Calculated properties

compound & symmetry & system & theory & remark & result \\
\hline
gaseous Ag(N2) & - & name: (dinitrogen)silver & G0W0@ωB97X-D3(BJ)//ωB97X-D3(BJ) & not checked against measurements & BE of occupied level 1 (levels counted from the highest, degeneracies grouped) 7.2 eV; BE of occupied level 2 (levels counted from the highest, degeneracies grouped) 12.1 eV; BE of occupied level 3 (levels counted from the highest, degeneracies grouped) 15.7 eV; BE of occupied level 4 (levels counted from the highest, degeneracies grouped) 16.9 eV; BE of occupied level 5 (levels counted from the highest, degeneracies grouped) 19.1 eV; BE of occupied level 6 (levels counted from the highest, degeneracies grouped) 34.8 eV \\
hydroxylated m-ZrO$_{2}$(001) surface at a bridging OH coverage of 7.5 nm⁻² & - & band of the O-H stretch of weakly hydrogen-bonded OH bonded to two Zr (2 modes per cell) at the reacting site after the step O-H* + HfCl4 → O-HfCl3* + HCl, slab model with a cell area of 1.1 nm² & rev-vdW-DF2 & such values missed their lab check in r2SCAN+rVV10; the product may have lower forms & ω$_{harm}$ (intensity-weighted mean) 3601 cm-1 \\
amorphous In-Zn oxide (In:Zn = 1:5) & - & O atom (bonded to 4 Zn; 3.06 Å from the defect) at interstitial H (charge -1; as H on metal; nearest metals Zn at 1.7 Å, Zn at 1.7 Å, Zn at 2.6 Å, In at 2.6 Å and In at 3.3 Å) & r²SCAN & not checked against measurements; a learned potential made the glass; usually not the lowest form at this charge; without the cell's charged background, about 0.2 eV higher per unit of positive charge; with the core hole its sign may differ & O 1s XPS binding energy shift (initial-state approximation) referenced to the mean of all O sites in the defect-free film 0.57 eV; initial-state contribution to the O 1s binding energy shift, referenced to the same atom with no defect present 0.33 eV \\
elementary step hfac* + H$_{2}$O$_{2}$* → H(hfac)* + OOH* over Cu(111) & - & Hhfac: hexafluoroacetylacetone (enol), hfac: hexafluoroacetylacetonate & harmonic transition-state theory on r2SCAN+rVV10//rev-vdW-DF2 & the same calculation in rev-vdW-DF2 missed its lab check on barriers & log10 of the reverse reaction rate per site in s⁻¹ at unit coverages and 300 °C 13.1 \\
cubic BN & - & pair made of H in an interstitial position and an O atom occupying a N lattice site, charge +1, spin 1/2, about C3v symmetry, nucleus: B with 1 H at 1.22 Å and 3 N at 1.51 Å, 1.22 Å from the atom with the most spin & HSE06 & this charge is never the stable one; in a test radical the isotropic part was over 25% off the all-electron value & smallest-magnitude principal value of the ¹¹B hyperfine tensor 24.2 MHz; middle ¹¹B hyperfine tensor eigenvalue (ordered by magnitude) 24.2 MHz; largest-magnitude principal value of the ¹¹B hyperfine tensor 147 MHz; core-polarization contribution to the ¹¹B isotropic hyperfine coupling constant -54.1 MHz \\
borosilicate glass (Si$_{30}$B$_{8}$O$_{72}$ model, Si:B = 15:4) & - & reaction Si-O + NH3 → Si-NH2 + H-O of one molecule with one Si-O bond, in the activated complex for reaction at Si in 4-fold O coordination, cleaving a typical 1.61 Å bond to O that links 2 Si at an angle of 148° & r2SCAN+rVV10 & the glass is a bond-switching model & net atomic charge on the attacked Si (Bader) 3.23 e; net atomic charge of the leaving O from Bader analysis -1.53 e; net Bader charge on the reacting molecule's N -1.53 e; Bader charge of the transferred hydrogen 0.57 e \\
monoclinic HfO$_{2}$ & P2$_{1}$/c & pair made of a W atom occupying a Hf lattice site and a Ca atom occupying a Hf lattice site, charge +1, spin 1/2, about C1 symmetry, nucleus: W with 7 O at 1.81 to 2.30 Å, part of the defect, 3.76 Å from the atom with the most spin & HSE06 & this charge is never the stable one & Voronoi atomic spin population ρ -0.001 electrons; atomic d spin population ρ$_{d}$ (PAW sphere) -0.001 electrons \\
dissociation step *SiH(CH$_{3}$)$_{3}$ → *SiH(CH$_{3}$)$_{2}$ + *CH$_{3}$ on Cl/Mo(110) with 8.0 Cl atoms per nm² already on the surface & - & periodic surface cell of 1.12 square nanometres & optB88-vdW//rev-vdW-DF2 & the same calculation in rev-vdW-DF2 missed its lab check on clean surfaces' barriers; the barrier may be too high, as the path starts above the reactants' lowest state; the layer rearranges into a higher form than its reference, and a lower one may exist & activation energy (E$_{a}$) relative to the adsorbed reactant state 2.58 eV; transition-state energy referenced to the vapor-phase reactant 2.08 eV; TS energy shift, covered minus clean surface, gas-referenced 1.69 eV \\
V_O near the interface of m-HfO$_{2}$ (001) over amorphous SiO$_{2}$ & - & 6.0 Å into the amorphous SiO2 from interface 1, total charge 0, reaction: Si-Si + HF → Si-F + H-Si & r²SCAN & one path at one site in one model; only H's modes are counted; not checked against measurements & ΔZPE of the forward barrier for H -0.137 eV; ZPE correction to E$_{a}$,fwd with D in place of H -0.097 eV; zero-point contribution to the barrier of the back reaction with hydrogen -0.093 eV; ZPE correction to the reverse activation energy (D) -0.066 eV; ΔZPE of reaction for H -0.044 eV; change in reaction energy due to zero-point energy, deuterated -0.031 eV \\
bare rutile TiO2(110) & - & ordered monolayer of the carboxylic acid C13H10O2 (R-COOH → RCOO* + H*, R = biphenyl-4-yl, H* on a surface anion), 2.61 molecules per nm², 1 per cell & rev-vdW-DF2 & this kind of calculation missed its lab check; sensitive to the slab's thickness; such tilts were far too large & tail-group tilt (from surface normal) 55 ° \\
V_As defect in the vicinity of the interface between HfO$_{2}$ and the Ga-terminated (001) surface of GaAs & - & 7.6 Å into the GaAs from interface 1, the upper cation-terminated (001) face of GaAs against HfO$_{2}$, site bonded to 4 Ga & r²SCAN & one site in one model; one charge is only metastable; includes a wider rearrangement of the stack; the same calculation in HSE06 missed its lab check & defect transition level (-1/-2) above E$_{V}$ of GaAs 1.05 eV \\
Zn(C$_{2}$H$_{5}$)$_{2}$ adsorbed on Rh(111) with an Zn precoverage of 15.9 nm⁻² & - & periodic surface cell of 1.01 square nanometres & optB88-vdW//rev-vdW-DF2 & the same calculation in rev-vdW-DF2 missed its lab check on clean surfaces & E$_{ads}$ (negative if bound) -0.57 eV \\